First-principles data

According to r²SCAN+rVV10, orthorhombic CoB(001) on top of orthorhombic Zn2SnO4(101) [spinel (111)] has a shortest distance across the interface of 1.44 Å and an interfacial dipole of 0.643 eV.
At the r²SCAN+rVV10 level, I4/mmm BaO2(001) on P-43m Cu3TaSe4(100) shows a shortest distance across the interface of 1.89 Å.
At the r²SCAN+rVV10 level, tetragonal Mo3B2(201) on top of B1 MgO(100) shows a shortest distance across the interface of 2.37 Å and an interfacial dipole of 1.75 eV.
According to r²SCAN+rVV10, B2 TmTl(100) on top of cubic BaZrO3(100) has a shortest distance across the interface of 2.26 Å and an interfacial dipole of 1.40 eV.
According to r²SCAN+rVV10, orthorhombic SrSn(010) on top of B1 MgO(100) has a shortest distance across the interface of 2.62 Å and an interfacial dipole of 0.629 eV.
According to r²SCAN+rVV10, tetragonal Ti5Si4(100) on top of cubic AlSb(110) has a shortest distance across the interface of 2.50 Å and an interfacial dipole of -0.852 eV.
According to r²SCAN+rVV10, P63/mmc Ta2AlC(0001) on Pmc21 AlGaN2(010) [wurtzite (10-10)], fit 4 has a shortest distance across the interface of 2.18 Å and an interfacial dipole of 1.13 eV.
At the r²SCAN+rVV10 level, cubic LaPd3(110) on top of cubic CuI(110) shows a shortest distance across the interface of 2.46 Å and an interfacial dipole of -1.94 eV.
According to r²SCAN+rVV10, P-62m Pd2Si(10-10) on Fm-3m CdO(100) has a shortest distance across the interface of 1.71 Å and an interfacial dipole of 1.23 eV.
According to r²SCAN+rVV10, tetragonal MoSi2(001) on top of cubic CdF2(111) has a shortest distance across the interface of 1.70 Å and an interfacial dipole of 0.0883 eV.
At the r²SCAN+rVV10 level, Ccce AuSn4(010) on Fm-3m CaS(100) shows a shortest distance across the interface of 2.51 Å and an interfacial dipole of 1.04 eV.
According to r²SCAN+rVV10, tetragonal SnO2(100) on top of trigonal GaPO4(0001), fit 2 has a shortest distance across the interface of 1.79 Å.